DFT results

Q: What does MACE-MPA-0 (machine-learned potential) give for Cd₂HgZn₃O₆ [P3m1]?
A: The lowest optical phonon at the zone centre (negative if imaginary) is 15.69 cm⁻¹.

Q: What does DFT (PBEsol) give for MgSiO3 [Ibam] (+3.38% shear strain between [001] and [010])?
A: The lowest optical phonon at the zone centre (negative if imaginary) is 11.95 cm⁻¹.

Q: What does r2SCAN meta-GGA give for MgZn₃O₄ [Pmm2]?
A: The lowest optical phonon at the zone centre (negative if imaginary) is 96.64 cm⁻¹, the mean lattice thermal conductivity at 300 K is 30.93 W/(m K) and the mean lattice thermal conductivity at 300 K with a single isotope of each element is 33.42 W/(m K).

Task: estimate the r2SCAN meta-GGA result for Sc₂SiTe [R-3m].
Answer: lowest optical phonon at the zone centre (negative if imaginary) 134.4 cm⁻¹

Q: What does DFT (PBEsol) give for PtCoO2 [R-3m] (+3% biaxial strain in the (10-10) plane)?
A: The lowest optical phonon at the zone centre (negative if imaginary) is 153.4 cm⁻¹.

Task: estimate the DFT (PBEsol) result for Ba2LiO3 [Immm].
Answer: lowest optical phonon at the zone centre (negative if imaginary) 56.20 cm⁻¹

Task: estimate the PET-OMat-S (machine-learned potential) result for Al₄PNSb₂ [Amm2].
Answer: lowest optical phonon at the zone centre (negative if imaginary) 60.23 cm⁻¹

Q: What does PET-MAD-S 1.6 (machine-learned potential) give for Ga4PBiSb2 [R3m]?
A: The lowest optical phonon at the zone centre (negative if imaginary) is 38.80 cm⁻¹.

Q: What does HSE06 hybrid DFT give for TlCdRhCl6 [P312] (+0.5% biaxial strain in the (10-10) plane)?
A: The lowest optical phonon at the zone centre (negative if imaginary) is 29.17 cm⁻¹.

Q: What does MACE-MPA-0 (machine-learned potential) give for Pb₄Sb₂O [I4/mmm]?
A: The lowest optical phonon at the zone centre (negative if imaginary) is -117.8 cm⁻¹.

Q: What does DFT (PBEsol) give for rhombohedral Ba₂BiTaO₆ (biaxially strained by +2% in the (10-10) plane)?
A: The lowest optical phonon at the zone centre (negative if imaginary) is 56.62 cm⁻¹, the mean electronic relative permittivity is 5.710 and the long-wavelength refractive index (mean over directions) is 2.390.

Task: estimate the r2SCAN meta-GGA result for yttrium hafnate (Y₂Hf₂O₇) [C2/m].
Answer: lowest optical phonon at the zone centre (negative if imaginary) 65.76 cm⁻¹

Task: estimate the r2SCAN meta-GGA result for LiHfRhPb [F-43m].
Answer: lowest optical phonon at the zone centre (negative if imaginary) 129.0 cm⁻¹, mean electronic relative permittivity 18.02, long-wavelength refractive index (mean over directions) 4.245 and birefringence (extraordinary less ordinary index) 0.000

Task: estimate the MACE-MPA-0 (machine-learned potential) result for MoCl3 [R-3c].
Answer: lowest optical phonon at the zone centre (negative if imaginary) 101.3 cm⁻¹

Task: estimate the HSE06 hybrid DFT result for Nb₅Pt [C2/m].
Answer: lowest optical phonon at the zone centre (negative if imaginary) 108.0 cm⁻¹

Q: What does MACE-MPA-0 (machine-learned potential) give for VRhSb [F-43m] (at 7.5 gigapascals)?
A: The lowest optical phonon at the zone centre (negative if imaginary) is 165.0 cm⁻¹.

Q: What does SevenNet-0 (machine-learned potential) give for V3CN2 [Ima2]?
A: The lowest optical phonon at the zone centre (negative if imaginary) is 65.13 cm⁻¹.

Task: estimate the PET-MAD-S 1.6 (machine-learned potential) result for MgPd₂Sn [Fm-3m].
Answer: lowest optical phonon at the zone centre (negative if imaginary) 83.57 cm⁻¹

Task: estimate the r2SCAN meta-GGA result for Ag₃LiS₂ [R-3m] (remark: doubtful: it relaxed to a cell whose proportions differ from the given one's by over 8%).
Answer: lowest optical phonon at the zone centre (negative if imaginary) -100.5 cm⁻¹, mean electronic relative permittivity 4.822, long-wavelength refractive index (mean over directions) 2.196 and birefringence (extraordinary less ordinary index) -0.234

Task: estimate the HSE06 hybrid DFT result for CaMnSi₂O₆ [R-3] (-1% uniaxial strain parallel to [11-20]).
Answer: lowest optical phonon at the zone centre (negative if imaginary) 137.4 cm⁻¹

Task: estimate the HSE06 hybrid DFT result for MgLa2InN [P4/mmm].
Answer: lowest optical phonon at the zone centre (negative if imaginary) 39.02 cm⁻¹

Task: estimate the DFT (PBEsol) result for SrPdF6 [R-3m] (remark: doubtful: two programs disagree under PBEsol).
Answer: lowest optical phonon at the zone centre (negative if imaginary) -53.52 cm⁻¹

Task: estimate the r2SCAN meta-GGA result for Cs₂PdSe₂ [Immm].
Answer: lowest optical phonon at the zone centre (negative if imaginary) 41.63 cm⁻¹, mean electronic relative permittivity 5.800 and long-wavelength refractive index (mean over directions) 2.408

Task: estimate the DFT (PBEsol) result for MgAl₂GeO₆ [R3] (lattice parameters set to MgAl₂SnO₆ values).
Answer: lowest optical phonon at the zone centre (negative if imaginary) 211.7 cm⁻¹, mean electronic relative permittivity 3.663, long-wavelength refractive index (mean over directions) 1.914 and birefringence (extraordinary less ordinary index) -0.038

Q: What does DFT (PBEsol) give for Ga7P3As3Sb [R3m] (+1.2% uniaxial strain along [0001])?
A: The lowest optical phonon at the zone centre (negative if imaginary) is 33.31 cm⁻¹.

Q: What does MACE-MPA-0 (machine-learned potential) give for aluminum antimonate (AlSbO₄) [P2₁]?
A: The lowest optical phonon at the zone centre (negative if imaginary) is -42.55 cm⁻¹.

Task: estimate the DFT (PBEsol) result for NaMg2AlS4 [I-42m] (-2.4% biaxial strain in the (100) plane).
Answer: lowest optical phonon at the zone centre (negative if imaginary) 103.5 cm⁻¹, mean electronic relative permittivity 4.181 and long-wavelength refractive index (mean over directions) 2.045

Task: estimate the DFT (PBEsol) result for Ga₂Al₅P₄Sb₃ [R3m].
Answer: lowest optical phonon at the zone centre (negative if imaginary) 32.90 cm⁻¹

Task: estimate the EAM (force field) result for Ta4Pd [Fmmm] (remark: doubtful: it relaxed to a cell whose proportions differ from the given one's by over 8%).
Answer: lowest optical phonon at the zone centre (negative if imaginary) 35.54 cm⁻¹

Task: estimate the r2SCAN meta-GGA result for KMg₄Sb₃ [R-3m] ((0001)-plane biaxial strain: +3%, cell clamped out of plane).
Answer: lowest optical phonon at the zone centre (negative if imaginary) 47.59 cm⁻¹

Task: estimate the DFT (PBEsol) result for Ba₄AsI₅ [C2/m] (lattice parameters set to Pb₄AsI₅ values).
Answer: lowest optical phonon at the zone centre (negative if imaginary) -30.08 cm⁻¹

Task: estimate the r2SCAN meta-GGA result for PbMg₃SeTe₃ [Pmm2].
Answer: lowest optical phonon at the zone centre (negative if imaginary) 30.89 cm⁻¹, mean electronic relative permittivity 5.658 and long-wavelength refractive index (mean over directions) 2.379